{"compound": "a-GaZnO (Ga:Zn = 2:1)", "system": "O atom (bonded to 4 Ga; 3.43 Å from the defect) at an O vacancy holding one H (charge +1; as H on metal; the missing O was bonded to 3 Ga; nearest metals Ga at 1.8 Å, Ga at 2.0 Å, Ga at 2.3 Å, Zn at 3.2 Å and Ga at 3.3 Å)", "method": "r2SCAN", "remark": "such values missed their lab check; a learned potential made the glass", "quadrupole coupling C_Q of ¹⁷O [MHz]": 2.84, "field-gradient asymmetry η": 0.50}